Calculated properties

With r2SCAN+U, we obtain for FrRa2Cr2F11 in I4/mmm an average electron effective mass of 5.90 m₀.